r2SCAN+rVV10//rev-vdW-DF2 run on reaction SiF* + H* → HF* + Si* on Rh(100) (remark: not checked against measurements) finished: energy change of the surface reaction, each species adsorbed on its own = 2.06 eV